DFT results

Crystal  Case  Theory  Remark  Result
metastable Al₃Sc(111)/N-terminated wurtzite AlN(0001̄) coincidence interface with Sc substituting for Al  interface supercell with 4:13 surface cells, twist 13.9°, AlN strain components 3.2% and 3.2%, 1 antisite atom per 1.16 nm²  DFT (PBEsol)  the same calculation in r2SCAN missed its lab check; an idealized interface, with no sites tried inside the AlN; the clean interface may be only metastable; the fracture surfaces are metastable; the conductor would break within itself first; includes a transfer of charge that parted faces wouldn't have  Rice–Wang cohesion change ΔW_sep per antisite atom on the AlN fracture surface (negative means embrittling, positive means strengthening) -4.82 eV
W-site Si at the commensurate tetragonal WSi₂(110)/TiN(111) heterointerface, Ti-terminated on the TiN side  interface supercell with 4:9 surface cells, twist 0.2°, TiN strain components 1.2% and 0.4%, 1 antisite atom per 0.71 nm²  r2SCAN meta-GGA  this method missed its lab check; an idealized interface, with no sites tried inside the TiN; the conductor would break within itself first  Rice–Wang cohesion change ΔW_sep per antisite atom on the TiN fracture surface (negative means embrittling, positive means strengthening) -0.77 eV; areal change in work of separation, antisite atom on the TiN fracture surface -0.17 J/m^2
Co substituting for Si at the coincidence interface of B20 CoSi(001) with Ti(0001)  1 antisite per 1.15 nm², 6:15 surface-cell coincidence, twist 0°, Ti strain 3.4% and -0.5%  RPBE  the same calculation in r2SCAN missed its lab check; an idealized interface, with no sites tried inside the Ti; the partner has distorted; a lower structure may exist; the interface was relaxed in a higher electronic state; the conductor would break within itself first  Rice–Wang work-of-separation change per antisite atom with the antisite on the Ti fracture surface, negative if embrittling 0.59 eV